Crystal	System	Method	Remark	Shortest Co-O distance from the solute [Å]	Shortest Co-Al distance from the solute [Å]	Shortest Co-Ru distance from the solute [Å]	m_Hirshfeld of the Co solute [μB]	Voronoi cell volume of the Co solute [Å³]
Co at the coincidence interface of Ru(0001) with Al-terminated α-Al2O3(0001)	most stable site, one solute atom per 0.76 nm², matched at 3:1 surface cells, rotated by 30°, Al2O3 strained by -1.6% and -1.6%	r²SCAN	an idealized interface, with no sites tried inside the Al2O3	2.41	2.52	2.53	1.73	13.1